DFT results

rhombohedral V3Mn3Sb2 (R32) was studied in SevenNet-l3i5 (machine-learned potential), where its isotropic shear modulus μ (Hill approximation) equals 24.69 GPa, its Young's modulus (Voigt–Reuss–Hill average) equals 69.25 GPa, its elastic constant C11 equals 159.0 GPa, its elastic constant C12 equals 107.3 GPa, its elastic constant C13 equals 91.42 GPa and its elastic constant C33 equals 167.0 GPa.
Within MACE-MPA-0 (machine-learned potential), tetragonal LaAgO (P4/nmm) is found to have an isotropic shear modulus μ (Hill approximation) of 26.73 GPa, a Young's modulus (Voigt–Reuss–Hill average) of 68.65 GPa, an elastic constant C11 of 98.38 GPa, an elastic constant C12 of 34.21 GPa, an elastic constant C13 of 34.56 GPa and an elastic constant C33 of 76.49 GPa.
trigonal MoVGaC (P-3m1) was studied in PET-OMat-S (machine-learned potential), where its isotropic shear modulus μ (Hill approximation) equals 104.3 GPa, its Young's modulus (Voigt–Reuss–Hill average) equals 259.1 GPa, its elastic constant C11 equals 279.8 GPa, its elastic constant C12 equals 75.03 GPa, its elastic constant C13 equals 128.5 GPa and its elastic constant C33 equals 289.2 GPa.
orthorhombic KInS2 (Pna21) was studied in PET-OMat-S (machine-learned potential), where its isotropic shear modulus μ (Hill approximation) equals 11.74 GPa, its Young's modulus (Voigt–Reuss–Hill average) equals 29.78 GPa, its ν_VRH equals 0.269, its longitudinal wave velocity of the polycrystalline aggregate equals 3.497 km/s, its transverse wave speed cT in a polycrystalline solid equals 1.967 km/s and its elastic Debye temperature θD equals 210.1 K.
monoclinic Li2FeBr5 (Cm) was studied in MACE-MPA-0 (machine-learned potential), where its isotropic shear modulus μ (Hill approximation) equals 6.08 GPa, its Young's modulus (Voigt–Reuss–Hill average) equals 14.45 GPa, its frequency of the highest optical mode at Γ in the computed cell equals 325.9 cm⁻¹, its ν_VRH equals 0.189, its longitudinal wave velocity of the polycrystalline aggregate equals 2.206 km/s and its transverse wave speed cT in a polycrystalline solid equals 1.366 km/s.
Cr5Ni (Cmmm) was studied in MEAM (force field), where its isotropic shear modulus μ (Hill approximation) equals 117.0 GPa, its Young's modulus (Voigt–Reuss–Hill average) equals 291.7 GPa, its ν_VRH equals 0.247, its longitudinal wave velocity of the polycrystalline aggregate equals 6.805 km/s, its transverse wave speed cT in a polycrystalline solid equals 3.947 km/s and its elastic Debye temperature θD equals 573.7 K.
trigonal Cd3Hg3S2Te4 (P3m1) was studied in r²SCAN, where its isotropic shear modulus μ (Hill approximation) equals 13.26 GPa, its Young's modulus (Voigt–Reuss–Hill average) equals 36.14 GPa, its elastic constant C11 equals 61.68 GPa, its elastic constant C12 equals 37.39 GPa, its elastic constant C13 equals 30.64 GPa and its elastic constant C33 equals 76.12 GPa.
Within PET-OMAD-S (machine-learned potential), HfPd4Ga3 (R-3m) is found to have an isotropic shear modulus μ (Hill approximation) of 29.33 GPa, a Young's modulus (Voigt–Reuss–Hill average) of 82.51 GPa, an elastic constant C11 of 212.4 GPa, an elastic constant C12 of 124.5 GPa, an elastic constant C13 of 122.6 GPa and an elastic constant C33 of 172.1 GPa.
Within PBEsol, SrNiF6 (R-3) is found to have an isotropic shear modulus μ (Hill approximation) of 10.60 GPa, a Young's modulus (Voigt–Reuss–Hill average) of 27.97 GPa, an elastic constant C11 of 42.25 GPa, an elastic constant C12 of 12.96 GPa and an elastic constant C13 of 17.01 GPa.
Within PET-OMat-S (machine-learned potential), orthorhombic InRuGa (Cmcm) is found to have an isotropic shear modulus μ (Hill approximation) of 43.15 GPa, a Young's modulus (Voigt–Reuss–Hill average) of 111.7 GPa, a ν_VRH of 0.294, a longitudinal wave velocity of the polycrystalline aggregate of 4.011 km/s, a transverse wave speed cT in a polycrystalline solid of 2.166 km/s and an elastic Debye temperature θD of 278.9 K.
Within EAM (force field), CuAg (P21/m) (remark: doubtful) is found to have an isotropic shear modulus μ (Hill approximation) of 28.55 GPa, a Young's modulus (Voigt–Reuss–Hill average) of 79.06 GPa, a ν_VRH of 0.385, a longitudinal wave velocity of the polycrystalline aggregate of 3.992 km/s, a transverse wave speed cT in a polycrystalline solid of 1.729 km/s and an elastic Debye temperature θD of 236.3 K.
Within LDA, cubic PdTe2 (Pa-3) is found to have an isotropic shear modulus μ (Hill approximation) of 31.68 GPa, a Young's modulus (Voigt–Reuss–Hill average) of 85.81 GPa, an elastic constant C11 of 141.4 GPa, an elastic constant C12 of 76.55 GPa, an elastic constant C44 of 31.20 GPa and a ν_VRH of 0.354.
Within PET-OMat-S (machine-learned potential), cubic YFeNi4 (F-43m) is found to have an isotropic shear modulus μ (Hill approximation) of 44.76 GPa, a Young's modulus (Voigt–Reuss–Hill average) of 121.0 GPa, an elastic constant C11 of 196.8 GPa, an elastic constant C12 of 105.2 GPa, an elastic constant C44 of 44.06 GPa and a ν_VRH of 0.351.
cubic CuRuFeAl (F-43m) was studied in MACE-MPA-0 (machine-learned potential), where its isotropic shear modulus μ (Hill approximation) equals 41.83 GPa, its Young's modulus (Voigt–Reuss–Hill average) equals 115.9 GPa, its elastic constant C11 equals 174.0 GPa, its elastic constant C12 equals 164.8 GPa, its elastic constant C44 equals 118.2 GPa and its ν_VRH equals 0.385.
Within PET-OMat-S (machine-learned potential), InAl5P3Sb3 (P3m1) is found to have an isotropic shear modulus μ (Hill approximation) of 29.64 GPa, a Young's modulus (Voigt–Reuss–Hill average) of 75.56 GPa, an elastic constant C11 of 95.97 GPa, an elastic constant C12 of 34.03 GPa, an elastic constant C13 of 31.64 GPa and an elastic constant C33 of 118.0 GPa.
tetragonal InGa2BSb4 (P-4m2) was studied in MACE-MPA-0 (machine-learned potential), where its isotropic shear modulus μ (Hill approximation) equals 22.19 GPa, its Young's modulus (Voigt–Reuss–Hill average) equals 58.31 GPa, its elastic constant C11 equals 81.80 GPa, its elastic constant C12 equals 21.86 GPa, its elastic constant C13 equals 46.13 GPa and its elastic constant C33 equals 86.30 GPa.